DFT (PBEsol) predicts that RbK4CuSb2 (R-3m, #166) has a lowest q = 0 optical phonon frequency ν_opt (minus sign if imaginary) of 38.02 cm^-1.
HISS gives the (110) surface of VWSn (I4/mmm, #139) (4.5-Å-thick slab) (remark: doubtful: it includes the strain energy of another functional's geometry) a surface formation energy of 1.69 J/m².
SCAN gives the (100) surface of HfTiB4 (I-4m2) (8.0 Å film) a work function φ of 4.67 eV.
hybrid DFT (HSE06) predicts that TaMoNiAl (F-43m, #216) has a heat of formation of -0.19 eV/atom.
DFT (r2SCAN) gives Mn2Co21B6 (Fm-3m) an a-axis lattice constant of 10.41 Å.
DFT (LDA) gives the (010) surface of RuAl2 (Fddd, #70) (12.0-Å-thick slab) a work function φ of 4.97 eV.
optPBE-vdW predicts that Sc6PtP2Se3 (P-1, #2) has a density of states within about 0.4 eV of the Fermi energy of 0.514 states/eV per atom.
PET-OMat-S (machine-learned potential) predicts that neutral antisite Pb on the Sn sublattice in Mg2PbSnSe4 (Pmm2, #25) (relative to the pure elements, supercell of 32 atoms) has a defect formation energy of -0.26 eV.
WC predicts that NiAl6 (R-3, #148) has an average volume per atom of 14.9 Å³ per atom.
PET-OMat-S (machine-learned potential) gives Sn substituting for Al in AuAl (P-6m2, #187) (1/12 substitution) a ΔE_sub of 0.73 eV.
HSE12 predicts that the (110) surface of Zr3Nb2N5 (C2/m, #12) (12.0-Å-thick slab) has a work function φ of 3.45 eV.
r2SCAN+rVV10 gives LaScNiP2 (P63mc, #186) (remark: doubtful: it includes the strain energy of another functional's geometry) a heat of formation of -1.51 eV/atom.
hybrid DFT (HSE06) gives the (100) surface of ordered Ta0.5Nb1.5C (Pmn21, #31) (9.2-Å-thick slab) (remark: doubtful: it includes the strain energy of another functional's geometry) a surface formation energy of 3.51 J/m².
mBEEF gives V6Cr5Al (Immm, #71) (remark: doubtful: it includes the strain energy of another functional's geometry) a heat of formation of -0.01 eV/atom.
DFT (r2SCAN) predicts that LaScMn6Rh6P8 (P-6m2, #187) (remark: doubtful: it includes the strain energy of another functional's geometry) has a mixing enthalpy with respect to P-6m2 ScMn3Rh3P4 and P-6m2 LaMn3Rh3P4 of 3.842 meV atom⁻¹.
hybrid DFT (HSE06) gives a neutral Sr vacancy in Sr2TiAlO6 (Fm-3m, #225) (relative to the pure elements, supercell of 40 atoms) (remark: doubtful: it includes the strain energy of another functional's geometry) a defect formation energy of 10.77 eV.
SevenNet-0 (machine-learned potential) gives Ca5ZnO6 (C2/m) an average volume per atom of 13.5 Å³ per atom.
DFT (r2SCAN) predicts that AuSn2Sb (R3m, #160) has a density of states within about 0.2 eV of the Fermi energy of 0.477 states/eV per atom and an average Fermi velocity of 8.865 10⁵ m/s.
DFT (PBEsol) predicts that W substituting for Mn in rock-salt manganese mononitride (1/16 substitution) (remark: not the ground state) has a density of states within about 0.4 eV of the Fermi energy of 0.636 states/eV per atom, a spin polarisation in the vicinity of the Fermi level of -18.66 %, a total spin moment per cell of 39.05 Bohr magnetons and a largest local magnetic moment (spin contribution) of 2.437 Bohr magnetons.
DFT (r2SCAN) gives the (001) surface of HfTi2Sb (Cmcm, #63) (7.8-Å-thick slab) a work function φ of 4.01 eV.
DFT (PBEsol) gives the (110) surface of FePtCu2 (P4mm) (9.5 Å film) a work function φ of 4.94 eV.
r2SCAN+D3(BJ) predicts that a neutral O vacancy in tetragonal bismuthyl chloride (P4/nmm, #129) (24 atoms per supercell) has a mean outward NN displacement Δr around the defect of -0.025 Å and a maximum change in position of a host atom of 0.292 Å.
hybrid DFT (HSE06) predicts that Ca6HfSe8 (Fm-3m) has an average electron effective mass of 0.54 m0.
HSE12 predicts that a 2D slab of Ti3VTe8 (R-3m, #166) (1 ML) has a calculated electronic band gap of 0.00 eV.